Computed values

A15 niobium-tin (Pm-3n, no. 223), uniaxially strained by -1% along [111]
functional: v2-sregTM
DOS within ~0.2 eV of E_F: 1.439 states/eV per atom